Calculated properties

an isolated pair of neutral Mg and Hf atoms, lowest electronic state found, relative to the separate atoms by scalar-relativistic MP2 (remark: not checked against measurements) => pair potential V(r) at r = 0.6 Å 677.5 eV, pair potential V(r) at r = 0.7 Å 390.3 eV, pair potential V(r) at r = 0.8 Å 241.0 eV
zirconium copper germanide Zr<sub>2</sub>CuGe<sub>4</sub> (space group Cmcm), at the r2SCAN equilibrium geometry, lattice constants ordered c < a < b by HSE06 + Boltzmann transport with a constant mean free path (remark: not checked against measurements) => transverse orbital magnetoresistance Δρ/ρ at Bλ = 100 T nm (averaged over three axes) 3.4 %, transverse orbital magnetoresistance Δρ/ρ at Bλ = 1000 T nm (averaged over three axes) 75 %, orbital Δρ/ρ (B ∥ I, three-axis average, Bℓ = 100 T nm) 1.7 %, orbital Δρ/ρ (B ∥ I, three-axis average, Bℓ = 1000 T nm) 21 %